| Crystal | Space group | Case | Method | Remark | Lowest value of q among the stable charge states [e] |
|---|---|---|---|---|---|
| Ga3AlP4 | #215 | Ag substituting for Ga, alloy with ordered site occupancies | r²SCAN with HSE06 band edges | - | -2 |
| InAlP2 | P-4m2 | Li on In's site | DD-RSH-CAM | a further charge may be stable | -2 |